## In$_4$Hf$_3$O$_{12}$ (#146)
r2SCAN results
crystallographic density D$_x$: 8.51 g/cm^3
atomization energy per atom: 6.03 eV atom⁻¹

## K$_3$LuCl$_6$ (#148)
PBE results
computed smallest direct gap: 5.34 eV

## hexagonal sodium yttrium fluoride (#174)
r2SCAN results
total magnetic moment per atom: 0.00 Bohr magnetons per atom

## KVP$_2$S$_7$ (#5)
r2SCAN results
maximum atomic magnetic moment μ$_{max}$: 1.70 μ_B
volume magnetization μ$_{0M}$: 0.00 T
E(lowest non-FM order) − E(FM): -3 meV per magnetic atom

## MgOs$_2$Si$_2$ (#139)
r2SCAN+rVV10 results
crystallographic density D$_x$: 9.69 g/cm^3
energy relative to competing phases: 32 meV/atom
Fermi-level density of states: 0.27 per eV per atom

## Mn3Mo2F12 (R-3)
r2SCAN results
maximum atomic magnetic moment μ$_{max}$: 4.22 μ_B
volume magnetization μ$_{0M}$: 0.46 T
E(lowest non-FM order) − E(FM): -28 meV per magnetic atom

## Na$_2$CoFe$_2$O$_5$ (#9)
r2SCAN results
total magnetic moment per atom: 0.00 Bohr magnetons per atom

## Na$_2$PdH$_6$ (#225)
HSE06 results
computed smallest direct gap: 4.69 eV